Computed values

aqueous conversion of [Cu(H2P2O7)(H2O)5] (octahedral, doublet, ligand bound by 1 phosphoryl O, protonated at phosphoryl O ×2) to [Cu(H2P2O7)(H2O)4] (square pyramidal, doublet, ligand bound by 1 phosphoryl O, protonated at phosphoryl O ×2), balanced by liquid water; ligand, in any protonation state: pyrophosphate
functional: LC-ωPBE-D3(BJ)/SMD//B3LYP-D4 with no outer waters
remark: not checked against measurements
standard Gibbs energy change at 25 °C: -3.8 kJ/mol

aqueous conversion of [B(C2O4)(OH)(H2O)] (tetrahedral, singlet, ligand bound by 2 carboxyl O) to [B(C2HO4)(OH)2(H2O)] (tetrahedral, singlet, ligand bound by 1 carboxyl O, protonated at carboxyl O), balanced by liquid water; ligand, in any protonation state: oxalate
functional: r²SCAN-D4/SMD//B3LYP-D4 with no outer waters
remark: not checked against measurements
standard Gibbs energy change at 25 °C: 28.3 kJ/mol

aqueous conversion of [In(C2H7NO)2(H2O)2]³⁺ (distorted octahedral, singlet, ligand bound by 2 alcohol OH and 2 amine N, protonated at coordinated alcohol O ×2) to [In(C2H7NO)(C2H8NO)(OH)(H2O)3]³⁺ (octahedral, singlet, ligand bound by 1 alcohol OH and 1 amine N, protonated at alcohol O, amine N and coordinated alcohol O), balanced by liquid water; ligand, in any protonation state: ethanolamine
functional: LC-ωPBE-D3(BJ)/SMD//B3LYP-D4 with no outer waters
remark: not checked against measurements
standard Gibbs energy change at 25 °C: 32.1 kJ/mol

aqueous conversion of [NbO(C2H3O2)(OH)3(H2O)]⁻ (distorted octahedral, singlet, ligand bound by 1 carboxyl O) to [NbO(C2H3O2)(OH)3]⁻ (octahedral, singlet, ligand bound by 2 carboxyl O), balanced by liquid water; ligand, in any protonation state: acetate
functional: LC-ωPBE-D3(BJ)/SMD//B3LYP-D4 with no outer waters
remark: not checked against measurements
standard Gibbs energy change at 25 °C: -6.3 kJ/mol

the aqueous conversion of [TaO(C6H4NO2)(OH)2(H2O)] (octahedral, singlet, ligand bound by 1 carboxyl O and 1 ring N) to [Ta(C6H4NO2)(OH)4] (octahedral, singlet, ligand bound by 1 carboxyl O and 1 ring N), balanced by liquid water; ligand, in any protonation state: picolinate
functional: ωB97M-V/SMD//B3LYP-D4 with 12 explicit outer waters and a learned potential's vibrations
remark: not checked against measurements; unsure by about 10 kJ/mol
standard Gibbs energy change at 25 °C: 12.0 kJ/mol

aqueous conversion of [VO2(C2H4O2)(H2O)3]⁺ (distorted octahedral, singlet, ligand bound by 1 carboxyl O, protonated at carboxyl O) to [VO(C2H3O2)(OH)(H2O)2]⁺ (octahedral, singlet, ligand bound by 2 carboxyl O), balanced by liquid water; ligand, in any protonation state: acetate
functional: PBE0-D3(BJ)/SMD//B3LYP-D4 with no outer waters
remark: not checked against measurements
standard Gibbs energy change at 25 °C: 8.7 kJ/mol

aqueous conversion of [Ta(C3H2O4)(OH)3(H2O)] (distorted octahedral, singlet, ligand bound by 2 carboxyl O) to [Ta(C3H3O4)(OH)4(H2O)] (octahedral, singlet, ligand bound by 1 carboxyl O, protonated at carboxyl O), balanced by liquid water; ligand, in any protonation state: malonate
functional: r²SCAN-D4/SMD//B3LYP-D4 with no outer waters
remark: not checked against measurements
standard Gibbs energy change at 25 °C: 8.4 kJ/mol

aqueous conversion of [TiO(H3SiO4)2(H2O)3] (distorted octahedral, singlet, ligand bound by 2 O, protonated at O ×6) to [Ti(H3SiO4)2(OH)2(H2O)] (trigonal bipyramidal, singlet, ligand bound by 2 O, protonated at O ×6), balanced by liquid water; ligand, in any protonation state: silicate
functional: LC-ωPBE-D3(BJ)/SMD//B3LYP-D4 with no outer waters
remark: not checked against measurements
standard Gibbs energy change at 25 °C: -13.1 kJ/mol

aqueous conversion of [Zn(S2O3)(H2O)5] (octahedral, singlet, ligand bound by 1 S) to [Zn(S2O3)(H2O)3] (tetrahedral, singlet, ligand bound by 1 S), balanced by liquid water; ligand, in any protonation state: thiosulfate
functional: r²SCAN-D4/SMD//B3LYP-D4 with no outer waters
remark: not checked against measurements
standard Gibbs energy change at 25 °C: 8.1 kJ/mol

aqueous conversion of [MoO2(H2PO4)2(OH)(H2O)]⁻ (distorted octahedral, singlet, ligand bound by 2 phosphoryl O, protonated at phosphoryl O ×4) to [MoO2(HPO4)(H2PO4)(H2O)]⁻ (octahedral, singlet, ligand bound by 3 phosphoryl O, protonated at phosphoryl O ×3), balanced by liquid water; ligand, in any protonation state: phosphate
functional: r²SCAN-D4/SMD//B3LYP-D4 with no outer waters
remark: not checked against measurements
standard Gibbs energy change at 25 °C: -2.1 kJ/mol

the aqueous conversion of [Zr(OH)2(H2O)6]²⁺ (dodecahedral, singlet) to [Zr(OH)2(H2O)4]²⁺ (octahedral, singlet), balanced by liquid water
functional: ωB97M-V/SMD//B3LYP-D4 with no outer waters
remark: not checked against measurements
standard Gibbs energy change at 25 °C: -8.0 kJ/mol

aqueous conversion of [MoO2(C2O4)(H2O)2] (distorted octahedral, singlet, ligand bound by 2 carboxyl O) to [MoO2(C2HO4)(OH)(H2O)] (octahedral, singlet, ligand bound by 2 carboxyl O, protonated at carboxyl O), balanced by liquid water; ligand, in any protonation state: oxalate
functional: PBE0-D3(BJ)/SMD//B3LYP-D4 with no outer waters
remark: not checked against measurements
standard Gibbs energy change at 25 °C: -8.6 kJ/mol

aqueous conversion of [Ti(H2O)6]³⁺ (octahedral, doublet) to [Ti(H2O)7]³⁺ (capped trigonal prismatic, doublet), balanced with H2O(l)
functional: ωB97M-V/SMD//B3LYP-D4 with no outer waters
remark: not checked against measurements
standard Gibbs energy change at 25 °C: 19.2 kJ/mol

aqueous conversion of [NbOF3(H2O)2] (distorted octahedral, singlet) to [NbOF3(H2O)] (square pyramidal, singlet), balanced with H2O(l)
functional: r²SCAN-D4/SMD//B3LYP-D4 with no outer waters
remark: not checked against measurements
standard Gibbs energy change at 25 °C: 20.2 kJ/mol

the aqueous conversion of [Cu(C5H7NO4)(H2O)3] (square pyramidal, doublet, ligand bound by 1 amine N and 1 carboxyl O) to [Cu(C5H7NO4)(H2O)2] (square pyramidal, doublet, ligand bound by 1 amine N and 2 carboxyl O), balanced by liquid water; ligand, in any protonation state: L-glutamate
functional: ωB97M-V/SMD//B3LYP-D4 with no outer waters
remark: not checked against measurements
standard Gibbs energy change at 25 °C: 1.3 kJ/mol

aqueous conversion of [Zn(C2H7NO)2(H2O)2]²⁺ (octahedral, singlet, ligand bound by 2 alcohol OH and 2 amine N, protonated at coordinated alcohol O ×2) to [Zn(C2H7NO)2(H2O)]²⁺ (trigonal bipyramidal, singlet, ligand bound by 2 alcohol OH and 2 amine N, protonated at coordinated alcohol O ×2), balanced by liquid water; ligand, in any protonation state: ethanolamine
functional: ωB97M-V/SMD//B3LYP-D4 with no outer waters
remark: not checked against measurements
standard Gibbs energy change at 25 °C: 2.7 kJ/mol

the aqueous conversion of [Hf(C2O4)2(H2O)4] (square antiprismatic, singlet, ligand bound by 4 carboxyl O) to [Hf(C2O4)2(H2O)3] (capped trigonal prismatic, singlet, ligand bound by 4 carboxyl O), balanced by liquid water; ligand, in any protonation state: oxalate
functional: LC-ωPBE-D3(BJ)/SMD//B3LYP-D4 with no outer waters
remark: not checked against measurements
standard Gibbs energy change at 25 °C: 2.1 kJ/mol

the aqueous conversion of [Sr(H3SiO4)(H2O)6]⁺ (distorted dodecahedral, singlet, ligand bound by 1 O and 1 OH, protonated at O ×2 and coordinated O) to [Sr(H3SiO4)(H2O)7]⁺ (dodecahedral, singlet, ligand bound by 1 O, protonated at O ×3), balanced by liquid water; ligand, in any protonation state: silicate
functional: PBE0-D3(BJ)/SMD//B3LYP-D4 with no outer waters
remark: not checked against measurements
standard Gibbs energy change at 25 °C: 3.5 kJ/mol

aqueous conversion of [Si(C3H2O4)(OH)4]²⁻ (trigonal bipyramidal, singlet, ligand bound by 1 carboxyl O) to [SiO(C3H2O4)(OH)2]²⁻ (tetrahedral, singlet, ligand bound by 1 carboxyl O), balanced by liquid water; ligand, in any protonation state: malonate
functional: PBE0-D3(BJ)/SMD//B3LYP-D4 with no outer waters
remark: not checked against measurements
standard Gibbs energy change at 25 °C: 22.7 kJ/mol

aqueous conversion of [WO(O2)(OH)2(H2O)2] (distorted pentagonal bipyramidal, singlet, ligand bound by 2 O) to [WO(O2)(OH)2(H2O)] (octahedral, singlet, ligand bound by 2 O), balanced by liquid water; ligand, in any protonation state: peroxide
functional: r²SCAN-D4/SMD//B3LYP-D4 with no outer waters
remark: not checked against measurements
standard Gibbs energy change at 25 °C: 4.8 kJ/mol

aqueous conversion of [Y(C3H2O4)(H2O)5]⁺ (capped trigonal prismatic, singlet, ligand bound by 2 carboxyl O) to [Y(C3H2O4)(H2O)8]⁺ (capped square antiprismatic, singlet, ligand bound by 1 carboxyl O), balanced by liquid water; ligand, in any protonation state: malonate
functional: ωB97M-V/SMD//B3LYP-D4 with 12 explicit outer waters and a learned potential's vibrations
remark: not checked against measurements; unsure by about 10 kJ/mol
standard Gibbs energy change at 25 °C: 34.0 kJ/mol

aqueous conversion of [Ti(PO4)(OH)3(H2O)]²⁻ (distorted octahedral, singlet, ligand bound by 2 phosphoryl O) to [TiO(HPO4)(OH)2]²⁻ (square pyramidal, singlet, ligand bound by 2 phosphoryl O, protonated at phosphoryl O), balanced by liquid water; ligand, in any protonation state: phosphate
functional: LC-ωPBE-D3(BJ)/SMD//B3LYP-D4 with no outer waters
remark: not checked against measurements
standard Gibbs energy change at 25 °C: -7.9 kJ/mol

the aqueous conversion of [Ba(H3SiO4)(H2O)7]⁺ (dodecahedral, singlet, ligand bound by 1 OH, protonated at O ×2 and coordinated O) to [Ba(H3SiO4)(H2O)8]⁺ (tricapped trigonal prismatic, singlet, ligand bound by 1 OH, protonated at O ×2 and coordinated O), balanced by liquid water; ligand, in any protonation state: silicate
functional: ωB97M-V/SMD//B3LYP-D4 with 12 explicit outer waters and a learned potential's vibrations
remark: not checked against measurements; unsure by about 10 kJ/mol
standard Gibbs energy change at 25 °C: 9.0 kJ/mol

aqueous conversion of [Hf(C2H3O2)(OH)5]²⁻ (pentagonal bipyramidal, singlet, ligand bound by 2 carboxyl O) to [Hf(C2H3O2)(OH)5]²⁻ (octahedral, singlet, ligand bound by 1 carboxyl O), ligand, in any protonation state: acetate
functional: ωB97M-V/SMD//B3LYP-D4 with 12 explicit outer waters and a learned potential's vibrations
remark: not checked against measurements; unsure by about 10 kJ/mol
standard Gibbs energy change at 25 °C: 34.0 kJ/mol